First-principles data

1. orthorhombic RuIr2TaO8 in Cmm2: DFT-PBE (remark: doubtful: it includes the strain energy of another functional's geometry) ΔE_f -1.34 eV atom⁻¹
2. tetragonal CaPbAl4Te8 in P422: PET-MAD-S 1.6 (machine-learned potential) ΔE_f -0.75 eV atom⁻¹
3. rhombohedral CaSc2NbO6 in R32: vdW-DF-cx (remark: doubtful: it includes the strain energy of another functional's geometry) ΔE_f -3.26 eV atom⁻¹
4. Ti2N2O in Cmc21: rSCAN ΔE_f -2.06 eV atom⁻¹
5. Sr2ZrSnO6 in Pmm2: DFT-PBE ΔE_f -2.74 eV atom⁻¹
6. trigonal ordered ReSe0.25Te1.75 in P3m1: rev-vdW-DF2 (remark: doubtful) ΔE_f 0.19 eV atom⁻¹
7. NbPdGe in P4/nmm: DFT-r2SCAN ΔE_f -0.28 eV atom⁻¹
8. MoMn3Ge4 in R3: DFT-PBEsol ΔE_f -0.15 eV atom⁻¹